First-principles data

Calculations on MgZn3O4 (Cm) with LAK yield an average electron effective mass of 0.26 m_e.